First-principles data

compound; case; functional; remark; result
the reaction Ru(acac)2(CO)2* → Ru(CH3C(O)CHC(CH2)O)(acac)(CO)2* + H* on Ru(10-15); acac: acetylacetonate; harmonic transition-state theory on optB88-vdW//rev-vdW-DF2; "the same calculation in rev-vdW-DF2 missed its lab check on barriers; the barrier may be far too high, as the path may not begin at the reactant's lowest pose"; "decadic logarithm of the forward rate coefficient in s⁻¹ at 200 °C 8.1; decadic logarithm of the forward rate coefficient in s⁻¹ at 300 °C 8.8; decadic logarithm of the forward rate coefficient in s⁻¹ at 400 °C 9.3"
dissociation of adsorbed N₂H₄ into 2 adsorbed NH₂ on Mo(321) at a F precoverage of 10.8 nm⁻²; surface cell area 1.11 nm²; harmonic transition-state theory on optB88-vdW//rev-vdW-DF2; "the same calculation in rev-vdW-DF2 missed its lab check on clean surfaces' barriers; the layer rearranges into a higher form than its reference, and a lower one may exist"; "decadic logarithm of the forward rate coefficient in s⁻¹ at 200 °C 6.4; decadic logarithm of the forward rate coefficient in s⁻¹ at 300 °C 7.6; decadic logarithm of the forward rate coefficient in s⁻¹ at 400 °C 8.5"
H abstraction from adsorbed SiH₂OC(CH₃)(CHC(CH₃)(O)), giving SiHOC(CH₃)(CHC(CH₃)(O))* + H*, on Ir(100); -; harmonic transition-state theory on rev-vdW-DF2; "this method missed its lab check on barriers; the saddle is mainly another motion than the bond's breaking"; "decadic logarithm of the forward rate coefficient in s⁻¹ at 200 °C 10.9; decadic logarithm of the forward rate coefficient in s⁻¹ at 300 °C 11.3; decadic logarithm of the forward rate coefficient in s⁻¹ at 400 °C 11.6; log10 of the reverse rate constant in s⁻¹ at 300 °C, per site at unit coverages 0.6"
dissociation of Rh(acac)(CO)* into Rh(CO)* and acac* on the Rh(100) surface; acac: acetylacetonate; harmonic transition-state theory on r2SCAN+rVV10//rev-vdW-DF2; the same calculation in rev-vdW-DF2 missed its lab check on barriers; "decadic logarithm of the forward rate coefficient in s⁻¹ at 200 °C 4.8; decadic logarithm of the forward rate coefficient in s⁻¹ at 300 °C 6.2; decadic logarithm of the forward rate coefficient in s⁻¹ at 400 °C 7.2; log10 of the reverse rate constant in s⁻¹ at 300 °C, per site at unit coverages 9.3"